First-principles data

At the DFT-r2SCAN level, rutile nickel fluoride (space group P4_2/mnm) shows a CBM effective mass of 2.19 m_0.

According to RPBE+U, Ca3VSe4 (space group Pm-3m) has a CBM effective mass of 1.06 m_0.

At the rev-vdW-DF2 level, YGe2SbTe5 (space group P3m1) (P = 1 GPa) (remark: doubtful) shows a CBM effective mass of 0.25 m_0.

According to DFT-PBE, Al2ScBN4 (space group Pm) has a CBM effective mass of 0.49 m_0.

At the vdW-DF-cx level, a free-standing 2D crystal of MoWTe4 shows a CBM effective mass of 0.42 m_0.

At the rev-vdW-DF2 level, InGa3Se3S (space group P3m1) shows a CBM effective mass of 0.11 m_0.

At the DFT-r2SCAN level, B2NP (space group Cmm2) shows a CBM effective mass of 0.42 m_0.

At the PBEsol+U level, barium titanate (BaTiO3) (space group Amm2) shows a CBM effective mass of 0.83 m_0. Measurements on BaTiO3 (phase not stated) find an electron mass of 10 m_e (smallest effective mass, slightly oxygen-deficient).